* intermetallic Ag$_4$Zn$_5$Al (space group P4/mmm, tetragonal): LDA (VWN) average DOS within approximately ±0.2 eV of the Fermi level 0.280 states/eV per atom
* GaAl$_5$N$_4$P$_2$ (space group Cm, monoclinic), neutral Al antisite on the P site (AlP) (site 2 of 2), periodic cell with 24 atoms: HSE06 (remark: doubtful) total magnetic moment per cell 0.500 Bohr magnetons, maximum local spin moment 0.093 Bohr magnetons
* intermetallic MgZnGa (space group P$\bar{6}$m2, hexagonal), (11$\bar{2}$0) slab, film 6.5 angstroms in thickness: r2SCAN work function Φ 4.24 eV
* W4Pt5Cu (space group P4/mmm), (101) surface, 10.8 Å film: LDA (remark: doubtful: it includes the strain energy of another functional's geometry) E$_{surf}$ 3.33 J m-2